Computed values

r2SCAN+rVV10 gives an anatase cell of 16 TiO2 units with 3 V and 1 Li occupying Ti positions (lowest-energy configuration found, zero stress, space group P1) (remark: not checked against measurements) an avg. bond distance for Ti of 1.941 angstrom, a smallest nearest-neighbor distance around Ti of 1.805 angstrom, an ECoN(Ti) of 5.8, a maximum Ti displacement from the ideal position of 0.14 angstrom, an avg. bond distance for V of 1.785 angstrom and a smallest nearest-neighbor distance around V of 1.621 angstrom.